Simulation summary

Within PBEsol + Kubo-Greenwood, randomly located zirconium vacancy defects (V_Zr) in Zr3Al (Pm-3m) (5.8 per 100 lattice sites, or 8% of the Zr sites, atoms at rest, averaged over directions) is found to have an electrical resistivity in the T → 0 limit of 119 uOhm cm and a ratio of residual resistivity ρ_0 to defect content of 21 μΩ cm per % of sites.
Antimony atoms randomly occupying copper lattice sites in copper (Cu) (Fm-3m) (2.9 per 100 lattice sites, atoms at rest, averaged over directions) was studied in LDA + Kubo-Greenwood on PBEsol geometries, where its electrical resistivity in the T → 0 limit equals 11.0 uOhm cm and its ratio of residual resistivity ρ_0 to defect content equals 3.8 μΩ cm per % of sites.
Within r2SCAN + Kubo-Greenwood on PBEsol geometries, randomly located aluminum vacancy defects (V_Al) in cobalt aluminide (CoAl) (Pm-3m) (11.8 per 100 lattice sites, or 24% of the Al sites, begun with parallel moments, atoms at rest, averaged over directions, two spin channels in parallel) (remark: spin mixing could raise it; some moments ended antiparallel, which may not be the lowest order; not fully relaxed; this functional tends to overestimate metals' moments) is found to have an electrical resistivity in the T → 0 limit of 107 uOhm cm and a ratio of residual resistivity ρ_0 to defect content of 9.1 μΩ cm per % of sites.
Within PBEsol + Kubo-Greenwood, a-Co50Ta50 (melt-quenched, begun with parallel moments, atoms at rest, two spin channels in parallel) (remark: this method missed its lab check on glasses; spin mixing could raise it; a learned potential made the glass) is found to have a residual (temperature-independent) part of the resistivity of 143 uOhm cm.